First-principles data

Crystal  Symmetry  Case  Theory  Remark  Formation energy [eV per atom]  experiment
CaMgP<sub>2</sub>Se<sub>6</sub>  R3  -  SCAN  doubtful: it includes the strain energy of another functional's geometry  -0.8  -
iron cobalt boride (FeCo<sub>3</sub>B<sub>2</sub>)  Fmm2  -  DFT-PBEsol  -  -0.3  -
Ge<sub>3</sub>Si<sub>4</sub>C<sub>3</sub>  Cm  -  PET-MAD-S 1.6 (machine-learned potential)  -  0.2  -
Zr2SeTe3  P-3m1  sheet, 1 layer  rVV10  -  -0.8  -
Mg3RuRh2Sn3  P-62m  -  DFT-HSE06  doubtful: it includes the strain energy of another functional's geometry  -0.5  -
Sb<sub>2</sub>Te<sub>3</sub> (antimony telluride)  Fdd2  -  MS-B86bl  doubtful: it relaxed to a cell whose proportions differ from the given one's by over 8%  0.0  Sb2Te3 (rhombohedral, R-3m): formation enthalpy = -56.5 kJ/mol (298 K)
Ti<sub>3</sub>Ni intermetallic  P6<sub>3</sub>/mmc  -  DFT (LDA)  doubtful: it includes the strain energy of another functional's geometry  -0.1  -
CoNi2Zn  P4/mmm  -  DFT-r2SCAN  -  -0.1  -
MnNiCu<sub>2</sub> intermetallic  I4/mmm  -  DFT-HSE06  doubtful: it includes the strain energy of another functional's geometry  -0.1  -
Co<sub>3</sub>Pt<sub>2</sub>Al intermetallic  P4/mmm  -  BLYP  doubtful: it includes the strain energy of another functional's geometry  -0.2  -
Ta<sub>3</sub>NbC<sub>2</sub>N<sub>2</sub>  P-6m2  -  N12  doubtful: it includes the strain energy of another functional's geometry  -0.7  -
SrH<sub>2</sub>F<sub>4</sub>  Fddd  -  SevenNet-l3i5 (machine-learned potential)  -  -2.7  -
Sb<sub>2</sub>OS<sub>2</sub> (antimony oxysulfide)  C2/m  -  r²SCAN+D3(BJ)  doubtful: it includes the strain energy of another functional's geometry  -0.7  -
Mn<sub>2</sub>CoPtNi<sub>8</sub> intermetallic  P2/m  -  DFT (LDA)  doubtful: it includes the strain energy of another functional's geometry  0.0  -
zirconium titanium platinum silicide (ZrTiPt<sub>2</sub>Si<sub>2</sub>)  R3m  -  DFT-HSE06  doubtful: it includes the strain energy of another functional's geometry  -1.2  -
potassium lead chloride (K<sub>3</sub>Pb<sub>2</sub>Cl<sub>8</sub>)  P-1  -  MS1  doubtful: it includes the strain energy of another functional's geometry  -1.5  -
Pt3Ir2Co  Cmmm  -  DFT (LDA)  doubtful: it includes the strain energy of another functional's geometry  0.1  -
B<sub>5</sub>N<sub>2</sub>P<sub>2</sub>As  I-4m2  -  DFT-r2SCAN  -  -0.2  -
B<sub>4</sub>PAsBiSb  Pm  -  DFT-r2SCAN  -  0.3  -
Pd<sub>5</sub>Zn<sub>4</sub>Al intermetallic  P4/mmm  -  DFT-r2SCAN  -  -0.7  -
CrPt<sub>3</sub> intermetallic  P6<sub>3</sub>/mmc  -  MACE-MPA-0 (machine-learned potential)  -  -0.2  -
Au<sub>2</sub>Ag<sub>7</sub> intermetallic  P-62m  -  r²SCAN-L  doubtful: it includes the strain energy of another functional's geometry  0.0  -
RuCo<sub>2</sub>Al intermetallic  Fm-3m  -  PET-OMat-S (machine-learned potential)  -  -0.1  -
ZrTi5NbBi  Amm2  -  r²SCAN+SOC  -  0.0  -
Mn<sub>2</sub>Pt<sub>6</sub>Ni intermetallic  Fmmm  -  DFT-HSE06  not the ground state; doubtful: it includes the strain energy of another functional's geometry  -0.5  -
V<sub>2</sub>WPd<sub>12</sub> intermetallic  I4/m  -  DFT (LDA)  doubtful: it includes the strain energy of another functional's geometry  -0.2  -
TiRu3Al2  Cmmm  -  PET-MAD-S 1.6 (machine-learned potential)  -  -0.8  -
AlMg<sub>2</sub>SbO<sub>6</sub>  R3  -  DFT-HSE06  -  -2.5  -
magnesium beryllium nickel oxide (Mg<sub>3</sub>Be<sub>3</sub>NiO<sub>8</sub>)  C2/m  -  DFT-PBEsol  -  -2.1  -
Ru2IrO6  P-3m1  -  DFT-r2SCAN  -  -0.8  -
MnFe<sub>3</sub>Co intermetallic  Cmmm  -  DFT-PBEsol  -  0.0  -
LaRuIrGa2  I-4m2  -  OFR2  doubtful: it includes the strain energy of another functional's geometry  -0.6  -